Within r2SCAN, an O atom (bonded to 2 In and 1 Zn; 3.92 Å from the defect) at an O vacancy holding one H (charge -1; as H on metal; the missing O was bonded to 2 In and 1 Zn; nearest metals Zn at 1.4 Å, Ga at 1.5 Å, In at 2.4 Å, Zn at 2.9 Å and Zn at 3.5 Å) in a-InGaZnO4 obtained at a quenching rate of 3 K ps⁻¹ (remark: such values missed their lab check; a learned potential made the glass; metals trap two of the electrons, and in HSE06 such forms are almost never as stable as charge +1) is found to have an electric quadrupole coupling constant C_Q of the O-17 nucleus of 4.58 MHz and an EFG asymmetry parameter η of 0.28.